MoWB (Fmmm)
functional: r2SCAN meta-GGA
mean atomic volume: 12.2 Å3/atom

Zn₃Ni₂₀B₆ (Fm3̄m)
functional: r2SCAN meta-GGA
crystallographic density D_x: 8.49 g/cm^3
decomposition energy (negative if stable): -13 meV per atom
energy of cohesion: 4.91 eV/atom
N(E_F): 0.46 per eV per atom

Au₃Pd₄ (Immm)
functional: r2SCAN meta-GGA
crystallographic density D_x: 15.08 g/cm^3
decomposition energy (negative if stable): 12 meV per atom
energy of cohesion: 3.89 eV/atom
N(E_F): 0.93 per eV per atom

RuTeSe (P213)
functional: r2SCAN+rVV10
formation enthalpy: -0.46 eV/atom

VTiB₂ (Amm2)
functional: r2SCAN meta-GGA
formation enthalpy: -0.89 eV/atom

Ga₂Sr₃O₆ (I4/mmm)
functional: HSEsol
calculated direct band gap: 3.66 eV
calculated E_g (with SOC): 2.92 eV
crystallographic density D_x: 5.70 g/cm^3
decomposition energy (negative if stable): 13 meV per atom

CrSi2-type TaGe₂, (112̄1) surface
functional: r2SCAN meta-GGA
remark: on (11−21), next to Ge and Ta
E_FS(H₂ dissociation, adjacent fragments, r²SCAN): -0.13 eV

ScPd6Bi (P4/mmm)
functional: r2SCAN meta-GGA
mean atomic volume: 16.4 Å3/atom

Zn2TeI3 (P21/c)
functional: r2SCAN+D4
mean atomic volume: 35.5 Å3/atom

Fr₃As₂Cl₉ (Pnma)
functional: r2SCAN+rVV10
donor level depth E_C − E_D (hydrogenic model): 62.48 meV
donor Bohr radius: 7.7 Å
static dielectric constant for point-charge screening: 16.8

BeZn₁₅Hg₈Mg₈Se₃₂ (P4̄)
functional: HSEsol
mean atomic volume: 24.5 Å3/atom

Au3Pb2 (Fdd2), (010) surface
functional: r2SCAN+rVV10
surface energy: 0.77 J/m2